First-principles data

* PdNiGe2 (010) (space group P21/m), film thickness 7.0 Å: PBEsol work function 4.56 eV
* CaAg (001) (space group Cmcm), film thickness 4.7 Å: WC work function 3.19 eV